1. one added water molecule (whole or as two hydroxyls) in amorphous In-Zn oxide (In:Zn = 1:5), at a site beside a void where it rests at charge 0 as two hydroxyls, with O bonded to Zn at 1.97 Å, Zn at 2.07 Å, Zn at 2.10 Å, and O bonded to Zn at 1.94 Å, Zn at 2.01 Å, In at 2.21 Å, Fermi level at the conduction band minimum, against water vapour: DD-PBE0 (remark: a learned potential made the glass; not checked against measurements, and a related check on crystals missed; without dispersion; one site in one model) formation energy (charge 0) -1.19 eV
2. dissociative ionization of gaseous CH2Cl2 into CHCl2 + H⁺ + 2 e⁻ by electron impact: B2GP-PLYP-D3(BJ)//ωB97X-D3(BJ) (remark: this method's mean absolute error is over its lab check's limit) thermochemical threshold energy at 0 K 17.55 eV
3. Ba7Al4Ge9 (Fmm2), crystal structure from r2SCAN, cell edges c, a, b in order of increasing length: r2SCAN + SOC + Boltzmann transport with a constant relaxation time (remark: the same calculation in r2SCAN missed its lab check on Hall coefficients for a constant mean free path; so anisotropic that a polycrystal's value can lie far from the mean) ordinary weak-field Hall coefficient at 295 K (negative if electron-like) (field along a) 14.7 ×10⁻¹⁰ m³/C, ordinary weak-field Hall coefficient at 295 K (negative if electron-like) (field along b) 3.30 ×10⁻¹⁰ m³/C, ordinary weak-field Hall coefficient at 295 K (negative if electron-like) (field along c) -35.5 ×10⁻¹⁰ m³/C, ordinary weak-field Hall coefficient at 295 K (negative if electron-like) (averaged over directions) -5.83 ×10⁻¹⁰ m³/C
4. amorphous In2O3, In atom (bonded to 5 O; to 6 O without the defect; 2.54 Å from the defect) at an O vacancy (charge 0; the missing O was bonded to 4 In; nearest metals In at 1.6 Å, In at 1.8 Å, In at 2.2 Å, In at 2.5 Å and In at 3.6 Å): r2SCAN meta-GGA (remark: not checked against measurements; a learned potential made the glass; with the core hole its sign may differ) initial-state In 1s binding-energy shift (relative to its element's mean in the defect-free film) 0.12 eV, initial-state In 1s binding-energy shift (relative to the same atom without the defect) 0.15 eV
5. monoclinic zirconia, H_i–F_i, charge -1, spin 1/2, about C1 symmetry, nucleus: Zr with 7 O at 2.08 to 2.27 Å, 3.24 Å from the atom with the most spin: HSE06 hybrid DFT (remark: hardly checked against measurements for such a metal; this charge is never the stable one; much of the isotropic part may be the PAW potential's error; the isotropic part is numerically unsure by about 3 MHz; the orbital term is left out, and may be large; the isotropic part lacks core polarization) isotropic ⁹¹Zr hyperfine coupling a 25.9 MHz
6. isolated neutral Tc–Ta atom pair, lowest-energy electronic solution found, classical scattering integral over the repulsive part of the pair potential, energy as ECM: scalar-relativistic LDA (remark: not checked against measurements) momentum-transfer cross section (at 100 eV) 4.52 Å², momentum-transfer cross section (at 300 eV) 3.14 Å², momentum-transfer cross section (at 1000 eV) 1.89 Å², momentum-transfer cross section (at 3000 eV) 1.07 Å²
7. β-silicon nitride (P63/m), migration of the sulfur interstitial, path: the lowest for long-range travel along one line, charge 0: r2SCAN meta-GGA (remark: not checked against measurements) lowest principal value of the saddle's elastic dipole less the ground state's orientation average (positive if it expands the crystal) -12.2 eV, middle principal value of the saddle's elastic dipole less the ground state's orientation average (positive if it expands the crystal) -0.9 eV, highest principal value of the saddle's elastic dipole less the ground state's orientation average (positive if it expands the crystal) 5.9 eV
8. bare amorphous HfO2, reaction HfCl4 → HfCl3* + Cl* (dissociative adsorption), 1.19 nm² cell: r2SCAN+rVV10 (remark: one patch of a glass that a learned potential made) zero-point correction to the activation barrier (from the adsorbed state) 0.00 eV, zero-point correction to the transition-state energy (relative to the separated reactants) 0.03 eV, zero-point correction to the reaction energy (from the separated reactants to the product) 0.03 eV